Calculated properties

Task: estimate the r²SCAN result for tetragonal sodium beryllium arsenide NaBeAs [#129].
Answer: density 3.44 g/cm^3, signed distance to the hull of all other phases (positive above) 25 meV atom⁻¹ and cohesive energy E$_c$ 3.09 eV atom⁻¹
Experiment gives NaBeAs (Ni2In type, P63/mmc) a density of 3.16 g/cm³ (directly measured density).

Task: estimate the r²SCAN result for monoclinic sodium silver oxide NaAgO$_2$ [#12].
Answer: density 5.23 g/cm^3, signed distance to the hull of all other phases (positive above) -73 meV atom⁻¹ and cohesive energy E$_c$ 3.20 eV atom⁻¹

Task: estimate the r2SCAN+U result for tetragonal iron oxide Fe$_4$O$_5$ [#87].
Answer: density 5.45 g/cm^3 and signed distance to the hull of all other phases (positive above) 103 meV atom⁻¹

Q: What does r²SCAN give for hexagonal Laves phase Fe$_2$Ti?
A: The density is 6.64 g/cm^3, the signed distance to the hull of all other phases (positive above) is 7 meV atom⁻¹, the cohesive energy E$_c$ is 4.88 eV atom⁻¹ and the density of states at the Fermi level is 0.51 per eV per atom.

Q: What does r2SCAN+D4 give for β-CdO$_2$H$_2$?
A: The density is 4.97 g/cm^3 and the signed distance to the hull of all other phases (positive above) is -25 meV atom⁻¹.
As measured, it has a density of 4.79 g/cm³ (hexagonal).

Task: estimate the GGA-PBE result for orthorhombic tantalum platinum boride Ta$_4$PtB$_4$ [#71].
Answer: density 14.94 g/cm^3, signed distance to the hull of all other phases (positive above) 55 meV atom⁻¹, cohesive energy E$_c$ 7.75 eV atom⁻¹ and density of states at the Fermi level 0.40 per eV per atom

Q: What does r²SCAN give for cubic zinc cobalt sulfide ZnCo$_2$S$_4$ [#227]?
A: The density is 4.70 g/cm^3, the signed distance to the hull of all other phases (positive above) is 6 meV atom⁻¹ and the cohesive energy E$_c$ is 3.87 eV atom⁻¹.

Task: estimate the r²SCAN result for tetragonal ZnRa$_2$Si$_2$O$_7$ [#113].
Answer: density 5.95 g/cm^3, signed distance to the hull of all other phases (positive above) 18 meV atom⁻¹ and cohesive energy E$_c$ 5.73 eV atom⁻¹